The reaction Si-H* + SiH2Cl2 → Si-SiH2Cl* + HCl (ligand exchange on a hydrogen-ended surface) on Si0.5Ge0.5(100)(2×1)-H with all dimer atoms singly H-terminated (1.22 nm² cell) was studied in transition-state theory on ωB97M-V//r2SCAN+rVV10 with a CCSD(T) cluster correction (remark: not checked against measurements; one random arrangement of the alloy), where its log10 of the rate constant of crossing the barrier in s⁻¹ (from the adsorbed state, 300 °C) equals -5.4 and its log10 of the rate constant of crossing the barrier in s⁻¹ (from the adsorbed state, 400 °C) equals -2.7.

Within rev-vdW-DF2//r2SCAN+rVV10, the reaction H* + H* → H2(g) (recombinative desorption) at neighbouring atoms of two dimers in one row (Si-H and Si-H) on Si(001)-(2×1):H with a single Sn atom directly beneath the reaction site (2.36 nm² cell) (remark: r2SCAN+rVV10 missed its lab check on barriers) is found to have an overall barrier (largest rise from any state to a later one, desorption included) of 2.25 eV.

Within LDA, polar orthorhombic (Pca21) ZrO2 with In on 6.25% of the cation sites and compensating vacancies on 1.56% of the O sites ((111) film at 0% biaxial strain, one quasi-random Zr30In2O63 cell) (remark: not checked against measurements) is found to have a lattice constant a of 5.220 Å, a lattice constant b of 5.024 Å and a lattice constant c of 5.045 Å.

The reaction C6H15OSi* + H* → C6H16OSi at a full inhibitor layer of (tert-butyl)(dimethylamino)dimethylsilane (bound by SiMe2(tBu)(NMe2) + H* → SiC6H15* + C2H7N; 2.1 per nm²) on amorphous SiO2 with 4.1×10¹⁴ OH/cm² (1.45 nm² cell) was studied in optB88-vdW//r2SCAN+rVV10 (remark: r2SCAN+rVV10 missed its lab check on layers' densities and losses; one patch of a glass that a learned potential made; the products lie above the transition state; the slab has a lower form), where its activation barrier equals 1.28 eV.

the gas-phase dissociative electron attachment e⁻ + HfCl2(OMe) → HfCl(OMe)⁻ + Cl was studied in B2GP-PLYP-D3(BJ)//ωB97X-D3(BJ) (remark: not checked against measurements), where its thermochemical threshold energy at 0 K equals 4.42 eV.

Ti-substituted Pca2₁ Hf0.5Zr0.5O2, 6.25% of cation sites ((001) film at 0% biaxial strain, one quasi-random Hf15Zr15Ti2O64 cell, uniform polarization reversal through the tetragonal structure) was studied in PBEsol (remark: the same calculation in r2SCAN+rVV10 missed its lab check; real films switch at far lower fields), where its intrinsic coercive field from the path's steepest slope (forward) equals 10.8 MV/cm and its intrinsic coercive field from the path's steepest slope (backward) equals 14.9 MV/cm.

wurtzite GaN with Sc on 33.3% of the cation sites, with the dopants filling adjacent basal planes in turn (stress-free, Ga32Sc16N48 cell) was studied in r2SCAN+rVV10 (remark: not checked against measurements), where its longitudinal sound speed along c at open circuit equals 7.66 km/s.

ZrO2:Sr (6.25 cat%) in the monoclinic P21/c phase with compensating V_O on 3.12% of sites (clamped to the polar phase's (001) plane at -2% biaxial strain, in its own lowest orientation, one quasi-random Zr30Sr2O62 cell) was studied in r2SCAN (remark: not checked against measurements), where its computed band gap (counting any defect levels) equals 3.91 eV.

Within rev-vdW-DF2//r2SCAN+rVV10, the etch step (*Si)SiCl3 + HCl(g) → *SiH + SiCl4(g) (HCl breaking the last Si-Si back bond; once the site has reacted with 2 HCl) on Si(111), with one H on each top Si atom (1.15 nm² cell) (remark: r2SCAN+rVV10 missed its lab check on barriers; a higher saddle may lie on the way; other bonds change too) is found to have an activation barrier (from the adsorbed state) of 1.58 eV, a transition-state energy (relative to the separated reactants) of 1.40 eV, a reverse barrier (from the adsorbed products) of 2.18 eV and an overall barrier (largest rise from any state to a later one, desorption included) of 1.58 eV.

CF on (1×1)-H/Ru(0001), H at fcc sites (coverage 0.99 per nm², intact) was studied in vdW-DF2 (remark: at best metastable, as a reacted form is lower in r2SCAN+rVV10; a bond of the surface opens), where its shortest bond from adsorbate C to surface Ru equals 2.04 Å.

the gas-phase reaction Cu(iPrCp)2 → Cu(iPrCp) + iPrCp was studied in PBE0-D3(BJ), where its shortest Cu-C distance to the leaving ligand in the reactant equals 2.035 Å, its longest Cu-C distance to the leaving ligand in the reactant equals 3.056 Å, its total Wiberg-Mayer bond order to the leaving ligand equals 0.77, its Bader charge on the leaving ligand in the reactant equals -0.27 e and its electronic dissociation energy to unrelaxed fragments equals 257 kJ/mol.

Within r2SCAN, a complex of B incorporated on the C sublattice and N incorporated on the C sublattice (BC–NC) in 4H-SiC (4H polytype, charge 0, on the C site with 4 Si at 1.89 Å and the C site with 4 Si at 1.88 to 1.90 Å, atom: N with 4 Si at 1.88 to 1.95 Å, part of the defect) is found to have a Bader charge of N (ground state) of -2.30 e.

AlEt2Cl adsorbed on bare Cu(111) (coverage 1.14 per nm², intact) was studied in rev-vdW-DF2, where its shortest bond from adsorbate Cl to surface Cu equals 2.42 Å.

perovskite SrTiO3 with 3 Ba for Sr in 4 formula units (lowest arrangement found, stress-free, space group Pm) was studied in r2SCAN+rVV10 (remark: not checked against measurements; a lower form of the perovskite cell exists), where its share of O in the valence band edge equals 0.99, its share of Ti in the conduction band edge equals 0.90 and its share of O in the conduction band edge equals 0.08.

A surface O atom (bonded to Hf, and to Si of the adsorbate; accepting an H bond from O; 1.1 Å below the adsorbate-free surface's top heavy atom) beside reacted Si2Cl6 (split into Cl5Si2 (on O) and Cl (with no bond to the surface)) on a-HfO2 with OH coverage of 6.7 nm⁻² (coverage 0.84 per nm²) was studied in r2SCAN ΔSCF on r2SCAN+rVV10 geometries (remark: its lab check passed, but had no case like this; one small patch, and a learned potential made the glass; other products may be lower), where its core-level O 1s binding energy (from the vacuum level of the adsorbate-free surface, calibrated to one measured line) equals 535.65 eV, its core-level O 1s binding-energy shift (relative to the substrate's own line) equals 1.30 eV, its initial-state part of the O 1s shift (relative to the substrate's own line) equals 0.73 eV and its final-state (screening) part of the O 1s shift (relative to the substrate's own line) equals 0.57 eV.

Within HSE06 on r2SCAN+rVV10 geometries, Si-substituted Pca2₁ HfO2, 6.25% of cation sites (clamped to the polar phase's (001) plane at -2% biaxial strain, in its own lowest orientation, one quasi-random Hf30Si2O64 cell) (remark: not checked against measurements) is found to have an energy relative to the polar Pca21 film of 0.0 meV per formula unit.

Interstitial Ag (Ag_i) in AlN was studied in G0W0 from r2SCAN + r2SCAN relaxation energies (remark: a lower state may be missing; less sure for a partly filled d or f shell; an unsure finite-size correction; the host's gap may be too narrow; not converged with the cell's size; not checked against measurements), where its transition level above valence band (+2/+1) equals 0.39 eV.

the Al(CH3)2* + CuI* → Al(CH3)2I* + Cu* step on the (001) surface of θ-CuAl2 with Al termination was studied in optB88-vdW//rev-vdW-DF2 (remark: this method puts whole depositions too far uphill; the surface itself rearranges), where its reaction energy (each species adsorbed separately) equals -0.12 eV.

a free-standing (210) film of 19 cation layers cut from rock salt (Fm-3m) MgO (bare) was studied in r2SCAN+rVV10 (remark: this method missed its lab check), where its change from the bulk in the spacing between cation layers 1 and 2 (counted from the surface, mean of both faces) equals 2.1 %, its change from the bulk in the spacing between cation layers 2 and 3 (counted from the surface, mean of both faces) equals -21.9 %, its change from the bulk in the spacing between cation layers 3 and 4 (counted from the surface, mean of both faces) equals 15.8 %, its change from the bulk in the spacing between cation layers 4 and 5 (counted from the surface, mean of both faces) equals -2.9 %, its change from the bulk in the spacing between cation layers 5 and 6 (counted from the surface, mean of both faces) equals -0.7 % and its change from the bulk in the spacing between cation layers 6 and 7 (counted from the surface, mean of both faces) equals 0.7 %.

A complex of Al incorporated on the Y sublattice and interstitial H (Al_Y–H_i) in cubic Y2O3 (Ia-3) (in its lowest form at each charge) was studied in r2SCAN (remark: the pair may not be bound; not checked against measurements), where its relaxation volume (charge -1, Fermi level at the valence band top) equals -11.9 Å³, its relaxation volume (charge -1, Fermi level at the conduction band bottom) equals -16.3 Å³, its slope of the formation energy with tensile biaxial strain in the (001) plane (charge -1, Fermi level at the valence band top, minimum over orientations) equals 86 meV/%, its slope of the formation energy with tensile biaxial strain in the (001) plane (charge -1, Fermi level at the valence band top, maximum over orientations) equals 126 meV/%, its slope of the formation energy with tensile strain under uniaxial stress along [110] (charge -1, Fermi level at the valence band top, minimum over orientations) equals 23 meV/% and its slope of the formation energy with tensile strain under uniaxial stress along [110] (charge -1, Fermi level at the valence band top, maximum over orientations) equals 79 meV/%.

Within ωB97M-V//ωB97X-D3(BJ), the gas-phase dissociative ionization e⁻ + HfCpF → HfCp + F⁺ + 2 e⁻ (remark: not checked against measurements; spin-contaminated) is found to have a thermochemical threshold energy at 0 K of 24.36 eV.

a single gas-phase pair of neutral V and Tl atoms (lowest electronic state found) was studied in scalar-relativistic r2SCAN, where its highest occupied orbital energy (1.3 Å apart) equals -4.13 eV, its highest occupied orbital energy (1.4 Å apart) equals -3.84 eV, its highest occupied orbital energy (1.5 Å apart) equals -3.61 eV, its highest occupied orbital energy (1.6 Å apart) equals -3.48 eV, its highest occupied orbital energy (1.8 Å apart) equals -3.82 eV and its highest occupied orbital energy (2 Å apart) equals -3.60 eV.

An O atom (bonded to 2 In and 1 Ga at 1.84 to 2.10 Å) in amorphous In-Ga-O with In:Ga = 3:1 (defect-free, quenched sample 2) was studied in LAK on r2SCAN geometries (remark: such values missed their lab check; a learned potential made the glass), where its quadrupole coupling C_Q of ¹⁷O equals 4.86 MHz.

Within r2SCAN, a V_O–H complex near the a-Al2O3/bixbyite In2O3(001) interface (1.2 Å into the amorphous Al2O3 from interface 1) (remark: one site in one model; a lower structure may be missing; the passivant doesn't stay bonded at the defect; binding against interstitial H probably comes from the glass's unlike sites, not an attraction; includes a wider rearrangement of the stack; its depth differs with its charge; not checked against measurements) is found to have a binding energy (positive if bound) relative to interstitial H 4.9 Å into the amorphous Al2O3 (Fermi level at mid-gap of bixbyite In2O3) of 0.64 eV.